DFT results

Crystal & Space group & System & observed & Theory & Remark & Result \\
\hline
MgHg2Zn3Te6 & P3m1, #156 & - & - & mTASK & - & calculated largest gap near EF 1.237 eV; calculated electronic gap between occupied and empty levels 1.237 eV \\
Mg2YPt9 & P4/mmm, #123 & - & - & r2SCAN+SOC & - & near-Fermi-level density of states (DOS, window half-width ≈ 0.4 eV) 0.741 states/eV per atom \\
K2PuCl6 (001) surface & C2/m, #12 & slab thickness = 12.0 Å & - & HISS & - & highest spin moment of any atom 3.913 μ_B \\
La2ScFeO6 & P-1 & neutral La vacancy, 30-atom cell & - & r2SCAN & not the ground state & highest spin moment of any atom 3.264 μ_B \\
Zr3VTe8 & R-3m, #166 & 2D form, layer count 2 & - & rVV10 & - & electron work function 5.11 eV \\
Fe2CoPt3 (010) surface & Cmmm, #65 & slab thickness = 11.4 Å & - & PBEsol & - & γ_surf 2.53 J/m² \\
LuH2Br & - & 2D form & - & r2SCAN+rVV10 & - & calculated largest gap near EF 1.892 eV; calculated electronic gap between occupied and empty levels 1.892 eV \\
ordered Ga0.5Al0.5As0.5Sb0.5 (010) surface & Cm, #8 & slab thickness = 5.3 Å & - & r2SCAN+D3(BJ) & - & calculated Eg 0.00 eV \\
Sc6In2O & Fm-3m & - & - & r2SCAN & - & enthalpy of formation -1.05 eV/atom \\
CrNi2 & I4/mmm & neutral Ni-on-Cr antisite, 27-atom cell, Ni-rich & - & PET-OMat-S (machine-learned potential) & - & defect formation enthalpy ΔHf 0.11 eV \\
YRu4P2 (001) surface & P42/mnm, #136 & slab thickness = 9.4 Å & - & r2SCAN & - & ⟨dNN⟩ 2.418 angstrom; film thickness t from the outermost nuclear positions 7.582 angstrom; minimum atomic pair distance r_min 2.326 angstrom \\
Zr2Ta2NbFe & C2/m, #12 & - & - & MACE-MPA-0 (machine-learned potential) & - & average volume per atom 18.6 Å3/atom \\
ZrRh2 (100) surface & Pnma, #62 & slab thickness = 5.5 Å & - & HSE06 & - & calculated Eg 0.00 eV \\
MgSnSi2O6 & R3, #146 & - & - & r2SCAN-L & - & hole conductivity effective mass (directional harmonic mean) 1.360 m_0 \\
Lu2Sc2HfN4 & Cm, #8 & - & - & LAK & - & near-Fermi-level density of states (DOS, window half-width ≈ 0.4 eV) 0.335 states/eV per atom \\
HfSn2S6 & P-3m1 & Br substituting for S (site 1 of 3), 1 in 24 & - & r2SCAN+D3(BJ) & - & ΔE_sub 0.23 eV \\
CaZnSbH (11-20) surface & R-3m, #166 & slab thickness = 4.3 Å & - & HSE06 & - & film thickness t from the outermost nuclear positions 2.813 angstrom; minimum atomic pair distance r_min 1.679 angstrom \\
Ta5Ru & P4/mmm, #123 & Mn dopant on a Ru site (MnRu), 1/4 substitution & - & PBEsol & - & near-Fermi-level density of states (DOS, window half-width ≈ 0.4 eV) 0.787 states/eV per atom \\
Zr4AuN3 & P63/mmc, #194 & neutral Au vacancy (VAu), 48-atom host supercell, chemical potentials taken from the elemental phases & - & PET-OMat-S (machine-learned potential) & - & defect formation enthalpy ΔHf 1.52 eV \\
V4MoPt5 (110) surface & P4/mmm, #123 & slab thickness = 7.6 Å & - & HSE12 & doubtful: it includes the strain energy of another functional's geometry & γ_surf 2.96 J/m² \\
VMnIr2 & P4/mmm, #123 & neutral Ir vacancy (Vac_Ir), 32-atom host supercell & - & PBEsol & doubtful & near-Fermi-level density of states (DOS, window half-width ≈ 0.4 eV) 0.877 states/eV per atom; spin polarisation in the vicinity of the Fermi level -21.00 %; total spin moment per cell 13.47 μ_B; highest spin moment of any atom 2.314 μ_B \\
SnGe4Si9 & R3m, #160 & neutral interstitial H atom (H_i), 42-atom host supercell, chemical potentials taken from the elemental phases & - & r2SCAN & - & defect formation enthalpy ΔHf 1.48 eV \\
Ca3Mg2In3 & Immm, #71 & - & - & PET-OMat-S (machine-learned potential) & - & B0 33 GPa \\
PtPd3Ni4 (100) surface & I4/mmm, #139 & slab thickness = 3.8 Å & - & optB86b-vdW+SOC & - & total magnetic moment per atom 0.53 Bohr magnetons per atom \\
SrIrCoB2 & I-4m2 & (100) surface, 5.6 Å film & - & PBEsol & - & electron work function 4.09 eV \\
Ta5WMo6 & Immm & (001) surface, 13.5 Å film & - & HISS & - & electron work function 4.73 eV \\
HfV6Ga6 & Immm, #71 & neutral Hf antisite on the vanadium site (Hf_V) (site 2 of 2), 26-atom host supercell, chemical potentials taken from the elemental phases & - & HSE06 & doubtful: it includes the strain energy of another functional's geometry & defect formation enthalpy ΔHf 1.11 eV \\
ordered Cd0.4Hg0.2Zn0.4S & Cm, #8 & - & - & SevenNet-0 (machine-learned potential) & - & average volume per atom 23.8 Å3/atom \\
Cu2O (cuprous oxide) & P43212, #96 & (101) surface plane, slab thickness = 7.0 Å & bulk Cu2O (phase not stated): band gap 2.1 eV (direct, formed by oxidation in air at 1000-1030 C) & HSE06 & doubtful: the cells may differ in a second way, such as a distortion that only some of them made, so their differences needn't come from the stated change & calculated Eg 1.58 eV \\
CrNi4 (001) surface & I4/m, #87 & slab thickness = 5.2 Å & - & PBEsol & - & γ_surf 2.85 J/m² \\
Mg4AgGa5 & P4/mmm & - & - & vdW-DF2 & doubtful & near-Fermi-level density of states (DOS, window half-width ≈ 0.2 eV) 0.323 states/eV per atom \\
Ta3B2 (101) surface & P4/mbm, #127 & slab thickness = 4.3 Å & - & HSE06 & - & electron work function 3.77 eV \\